{"formula": "TmMgAgAs2", "sg": "P3m1", "xc": "r²SCAN+rVV10", "density [g/cm^3]": 7.05, "decomposition energy (negative if stable) [meV atom⁻¹]": 46}
{"formula": "PdGe2O6", "sg": "P-31m", "xc": "r²SCAN", "density [g/cm^3]": 6.64, "decomposition energy (negative if stable) [meV atom⁻¹]": 97, "cohesion energy [eV atom⁻¹]": 4.48}
{"formula": "RhGa6 (111) surface", "sg": "Ccce", "xc": "r²SCAN", "specific surface energy [J/m²]": 0.69}
{"formula": "pretulite (ScPO4)", "xc": "HSE", "net magnetization [μ_B/atom]": 0.00}
{"formula": "PbSn2GeTe4", "sg": "Cm", "xc": "HSE", "calculated bandgap energy [eV]": 0.70}
{"formula": "27R-SiC", "sg": "R3m", "measured": "SiC (α): electronic permittivity 6.7 (from n squared)", "xc": "r²SCANh", "electronic contribution to the dielectric constant": 6.38, "frequency of the lowest Γ-point optical mode [cm-1]": 104, "wavenumber of the highest vibrational mode at the Brillouin zone center with TO–LO splitting [cm-1]": 995}
{"formula": "Cu6SnSb", "sg": "P-6m2", "xc": "r²SCAN", "formation energy from the elements [eV atom⁻¹]": 0.06}
{"formula": "Ta2VRe2", "sg": "I4mm", "xc": "r²SCAN", "net magnetization [μ_B/atom]": 0.00}
{"formula": "Ge4Te3Se", "sg": "R3m", "xc": "r²SCAN+rVV10", "bulk modulus [GPa]": 38}
{"formula": "Mo2O", "sg": "I41/amd", "xc": "r²SCAN", "mean atomic volume [Å^3/atom]": 12.2}
{"formula": "Ca2SnSiO4Br2", "sg": "P-1", "xc": "r²SCAN+rVV10", "bulk modulus [GPa]": 37}
{"formula": "MoO3", "sg": "R3c", "xc": "r²SCAN+U", "bulk modulus [GPa]": 35}
{"formula": "LiMgAlP2", "sg": "I-4", "xc": "DD-r²SCANH", "DD-r²SCANH E_g(min. direct) − E_g(fundamental) [eV]": 0.00}
{"formula": "1T-PtS2", "sg": "P-3m1", "xc": "full matrix elements in PBEsol, on HSE06's bands", "full-matrix-element hole mobility [cm² V⁻¹ s⁻¹]": 280}
{"formula": "Co2Fe4TeSe5", "sg": "P-6m2", "case": "(11-23) surface", "xc": "r²SCAN", "specific surface energy [J/m²]": 0.48}
{"formula": "CrGeMoO6", "sg": "P42nm", "xc": "r²SCAN+U", "bulk modulus [GPa]": 249}